Formula & Space group & System & Functional & Remark & Result \\
\hline
Sb_3 cluster on Ru(0001) with a 1/4 ML (2×2) O overlayer in hcp hollow sites & - & lowest in energy among the flat-lying isomers & r2SCAN+rVV10 & the slab's magnetism may be an artefact & shortest Sb-Sb distance within the cluster 3.19 Å; shortest distance to a surface Ru atom 2.62 Å; net Bader charge on the cluster 0.95 e; net Hirshfeld spin moment on the cluster 0.0 μB; adhesion energy against the free cluster frozen in this shape (positive if bound) 8.49 eV \\
alpha-aluminum oxide & - & Ge–C defect pair ($\mathrm{Ge_{Al}}$–$\mathrm{C_{Al}}$), charge +1, spin 1/2, about C3 symmetry, nucleus: Al with 6 O at 1.82 to 2.16 Å, 2.99 Å from the atom with the most spin, mean of 3 alike & DD-PBE0 on HSE06 geometries & - & quadrupole coupling eQVzz/h of ²⁷Al 5.07 MHz; net spin on the atom (in its Voronoi cell) 0.003 electrons \\
reaction SiH3Cl* → SiH3* + Cl* on Si-terminated MnP-type RhSi(011) (axes b < a < c) precovered with 4.4 CH2CHCH2 per nm² & - & slab cell with a surface area of 1.58 nm² & rev-vdW-DF2 & this method missed its lab check on clean surfaces' barriers; the layer rearranges into a higher form than its reference, and a lower one may exist; the path may rise further; only an estimate, as no saddle converged & reverse activation barrier from the separately adsorbed products 1.62 eV; energy of the transition state relative to the gas-phase reactant 0.97 eV \\
hafnium nitride & Fm-3m, #225 & He bound to the Hf vacancy, He coordinated by 6 N, vacancy formation energy included, He referenced to He gas and removed Hf to elemental Hf & DFT-r2SCAN & not checked against measurements & solution energy (without zero-point energy) 2.03 eV; solution energy (with zero-point energy) 2.12 eV \\
cation-codoped polar orthorhombic HfO$_2$ containing La (9.38% of cation sites) and V (9.38% of cation sites) & - & zero pressure, one Hf$_{26}$La$_3$V$_3$O$_{64}$ SQS & r2SCAN+rVV10 & not checked against measurements; the polar phase is strongly distorted & lattice constant a 5.368 Å; lattice constant b 5.046 Å; lattice constant c 5.100 Å \\
amorphous In-Ga-Zn oxide (In:Ga:Zn = 2:1:3) & - & In atom (bonded to 5 O; to 4 O without the defect; 3.38 Å from the defect) at an O vacancy holding two H (charge 0; as two H on metals; the missing O was bonded to 3 In and 1 Zn; nearest metals In at 2.0 Å, In at 2.1 Å, Zn at 2.5 Å, In at 2.6 Å and Zn at 3.2 Å) & HSE06 on r2SCAN geometries & such values missed their lab check, which had only other elements; a learned potential made the glass & quadrupole coupling C_Q of ¹¹⁵In -214 MHz \\
amorphous In-Ga-Zn oxide (In:Ga:Zn = 3:1:1) & - & In atom (bonded to 5 O; 3.65 Å from the defect) at interstitial H (charge -1; as a hydroxyl; nearest metals In at 2.7 Å, In at 2.7 Å, In at 2.7 Å, In at 2.8 Å and Ga at 3.1 Å) & DFT-r2SCAN & such values missed their lab check, which had only other elements; a learned potential made the glass; metals trap two of the electrons, and in HSE06 such forms are almost never as stable as charge +1; includes a lasting rearrangement of the glass & quadrupole coupling C_Q of ¹¹⁵In 117 MHz; field-gradient asymmetry η 0.67 \\
a-GaZnO (Ga:Zn = 1:2) & - & Ga atom (bonded to 4 O; 3.43 Å from the defect) at interstitial H (charge -1; as a hydroxyl; nearest metals Ga at 2.4 Å, Ga at 2.6 Å, Zn at 2.6 Å, Zn at 2.8 Å and Zn at 3.0 Å) & DFT-r2SCAN & not checked against measurements; a learned potential made the glass; metals trap two of the electrons, and in HSE06 such forms are almost never as stable as charge +1; without the cell's charged background, about 0.2 eV higher per unit of positive charge; with the core hole its sign may differ & initial-state Ga 1s binding-energy shift (relative to its element's mean in the defect-free film) 0.04 eV; initial-state Ga 1s binding-energy shift (relative to the same atom without the defect) 0.00 eV \\
homogeneous gas-phase protolytic reaction between W(CH$_3$)$_5$(NH$_2$) and NH$_3$ producing W(CH$_3$)$_4$(NH$_2$)$_2$ and CH$_4$ & - & - & PW6B95-D3(BJ)//ωB97X-D3(BJ) & the same calculation in ωB97M-V missed its lab check on activation energies & activation enthalpy at 298 K (from separated reactants, singlet path) 54.6 kJ/mol \\
a-InGaO (In:Ga = 1:1) & - & O atom (bonded to 3 Ga at 1.86 to 1.99 Å), quenched sample no. 8, free of defects & HSE06 on r2SCAN geometries & such values missed their lab check; a learned potential made the glass & quadrupole coupling C_Q of ¹⁷O 5.95 MHz \\
gaseous Pt(CO)2(PMe3) & - & name: dicarbonyl(trimethylphosphine)platinum & binary-encounter-Bethe (BEB) theory on G0W0 levels//ωB97X-D3(BJ) & not checked against measurements & electron-impact ionization rate coefficient (Maxwellian electrons, kT = 2 eV) 1.3e-15 m³/s; electron-impact ionization rate coefficient (Maxwellian electrons, kT = 3 eV) 7.8e-15 m³/s; electron-impact ionization rate coefficient (Maxwellian electrons, kT = 5 eV) 4.2e-14 m³/s; electron-impact ionization rate coefficient (Maxwellian electrons, kT = 10 eV) 2e-13 m³/s \\
IrO2 & P42/mnm & interstitial Ag & RPBE on r2SCAN geometries & not checked against measurements & solution energy (against bulk Ag) 5.79 eV \\